Crystal & Symmetry & System & Functional & Intraband plasma energy ħω_p [eV] \\
\hline
monoclinic Hf2OsP2Rh & P2_1/m & wavelength: 633, thickness: 10 & r2SCAN, from the optical spectrum & 2.34 \\